DFT results

Compound  Symmetry  Functional  Remark  Average electron effective mass [m0]
BiSbSnTe₄  R3m, No. 160  PBE+rVV10L  doubtful: the gap is so narrow that the bands may be inverted  0.11
GaInO₁₈P₆  P1, No. 1  LDA  -  0.65